Calculated properties

Na2Mg2CO (R3m, no. 160) was studied in PBEsol, where its enthalpy of formation equals -0.21 eV/atom. Mo2SSe3 (P3m1) was studied in LDA (remark: doubtful: it includes the strain energy of another functional's geometry), where its enthalpy of formation equals -0.85 eV/atom. ZrTaC2 (zirconium tantalum carbide) (P2/m, no. 10) was studied in PBE, where its enthalpy of formation equals -0.83 eV/atom. Within MACE-MPA-0 (machine-learned potential), WCrN2 (tungsten chromium nitride) (P3m1, no. 156) (remark: doubtful: it relaxed to a cell whose proportions differ from the given one's by over 8%) is found to have an enthalpy of formation of -0.33 eV/atom. HfSiZr2O8 (I-42m, no. 121) was studied in PBE, where its enthalpy of formation equals -3.28 eV/atom. Within MACE-MPA-0 (machine-learned potential), lithium indate (R-3m, no. 166) is found to have an enthalpy of formation of -1.84 eV/atom. Within optB88-vdW, MoZrTe4 (molybdenum zirconium telluride) (P-6m2, no. 187) is found to have an enthalpy of formation of -0.52 eV/atom. Within rev-vdW-DF2, VNbSe4 (vanadium niobium selenide) (P-6m2, no. 187) is found to have an enthalpy of formation of -0.79 eV/atom.